ScVSiGe [Pmc2₁] by DFT-PBEsol -> ΔHf -0.52 eV atom⁻¹
In₅BN₆ [Pmm2] by MACE-MPA-0 (machine-learned potential) -> ΔHf 0.07 eV atom⁻¹
Sn₃SSeTe [P3m1] by MS2 -> ΔHf -0.34 eV atom⁻¹
barium titanium lead oxide Ba₂TiPbO₆ [Fm3̄m] by DFT-PBEsol -> ΔHf -2.50 eV atom⁻¹
yttrium manganese selenide Y₂MnSe₄ [Fd3̄m] by DFT-PBE -> ΔHf -1.48 eV atom⁻¹
Al₅P₃N₂ [R3m] by PBE+D3(BJ) (remark: doubtful: it includes the strain energy of another functional's geometry) -> ΔHf -0.63 eV atom⁻¹
Al₂PSb [P4̄m2] by DFT-PBEsol -> ΔHf -0.27 eV atom⁻¹
Cs₂AuSbI₆ [P4/mmm] by DFT (LDA) (remark: doubtful: it includes the strain energy of another functional's geometry) -> ΔHf -1.02 eV atom⁻¹
zirconium niobium titanium oxide ZrNbTi₂O₈ [C222] by revPBE (remark: doubtful: it includes the strain energy of another functional's geometry) -> ΔHf -2.91 eV atom⁻¹
SrBi2Cr2O7 [C2] by PBE+U -> ΔHf -2.02 eV atom⁻¹
silver lithium copper sulfide AgLiCuS₂ [I4̄m2] by RPBE (remark: doubtful: it includes the strain energy of another functional's geometry) -> ΔHf -0.19 eV atom⁻¹
PdCuTi₄ intermetallic [P4/mmm] by MACE-MPA-0 (machine-learned potential) -> ΔHf 0.23 eV atom⁻¹
Mg₂GeSiO₆ [R3] by DFT-PBEsol (remark: doubtful: it includes the strain energy of another functional's geometry) -> ΔHf -2.50 eV atom⁻¹
CoPtPdNi intermetallic [Pmmm] by PET-OMat-S (machine-learned potential) -> ΔHf -0.02 eV atom⁻¹
In₃BP₂As₂ [Pmm2] by LAK -> ΔHf -0.17 eV atom⁻¹
Se₃MoO₁₂ [P4] by DFT-r2SCAN -> ΔHf -0.58 eV atom⁻¹